the boron–scandium pair on the gallium sublattice at the 180-degree (21-30) domain wall in wurtzite-type GaN (IDB* with kinks 2.5 u.c. apart, migration step = shift of the existing kinks, q = 0, r1 = (0.333, 0.667, 0), r2 = (-0.667, -0.333, 0) (fractional, nonpolar parent cell), A_wall = 87 Å² per defect) was studied in r2SCAN+rVV10 (remark: not checked against measurements), where its defect binding energy at the domain wall, where positive values favor binding equals 0.330 eV and its absolute domain-to-domain energy difference of the defect equals 0.000 eV.
Within LDA on r2SCAN+rVV10 geometries, a proton bound to O at the head-to-tail 90° domain wall on (011) in polar orthorhombic (Pca21) Hf0.5Zr0.5O2 (a twin that exchanges b and c, by the operation (a,c,b), cations ordered in planes that alternate along a, charge +1, defect at (0.25, 0.75, 0.75) of the non-polar parent's cell, 3-fold O site, one defect per 75 Å² of wall) (remark: not checked against measurements; the periodic cell distorts the wall's potential step; the wall slides freely from some places; the wall is held partway through a step, so it depends on the defects' spacing; uncorrected for its images' field, which can attract the wall) is found to have a defect binding energy at the domain wall, where positive values favor binding of 0.312 eV.
Within HSE06 on r2SCAN+rVV10 geometries, Fe substituting for Ga at the 180° domain wall on (21-30) in wurtzite GaN (IDB*, kink density 1 per 2.5 cells, wall displacement via kink migration, charge 0, wall coverage one defect per 87 Å²) (remark: not checked against measurements) is found to have a defect binding energy at the domain wall, where positive values favor binding of 0.073 eV and an absolute domain-to-domain energy difference of the defect of 0.000 eV.
Within r2SCAN on r2SCAN+rVV10 geometries, In substituting for Zn at the 180° domain wall on (21-30) in wurtzite ZnO (IDB*, kink density 1 per 2.5 cells, wall displacement via kink migration, charge +1, wall coverage one defect per 89 Å²) (remark: not checked against measurements; uncorrected for its images' field, which can attract the wall) is found to have a defect binding energy at the domain wall, where positive values favor binding of 0.029 eV and an absolute domain-to-domain energy difference of the defect of 0.000 eV.
Er substituting for Al at the 180° domain wall on (11-20) in wurtzite AlN (inversion boundary with armchair structure, defects carrying charge 0, one in each 107 Å² of the wall plane) was studied in PBEsol on r2SCAN+rVV10 geometries (remark: not checked against measurements), where its defect binding energy at the domain wall, where positive values favor binding equals 0.024 eV and its absolute domain-to-domain energy difference of the defect equals 0.000 eV.
Within PBEsol on r2SCAN+rVV10 geometries, Ge substituting for Ga at the 180° domain wall on (21-30) in wurtzite GaN (IDB*, kink density 1 per 2.5 cells, wall displacement via kink migration, charge +1, wall coverage one defect per 87 Å²) (remark: not checked against measurements; uncorrected for its images' field, which can attract the wall) is found to have a defect binding energy at the domain wall, where positive values favor binding of 0.099 eV and an absolute domain-to-domain energy difference of the defect of 0.000 eV.